## YScO2(O2) (P-1), no spin
r2SCAN results
formation energy from the elements: -3.17 eV/atom

## CsEu₂F₇ (No. 227)
HSE06 results
calculated band gap Eg: 5.15 eV

## SnW₂Se₆ (No. 12)
r2SCAN+rVV10 results
calculated density: 7.65 g/cc
formation energy ΔEcp relative to the most competing phases: 108 meV per atom
cohesive energy Ec: 4.50 eV/atom
electronic density of states at the Fermi level N(EF): 0.29 per eV per atom

## Cs₇(CN)Br₆ (No. 1)
HSE06 results
calculated smallest direct gap: 5.85 eV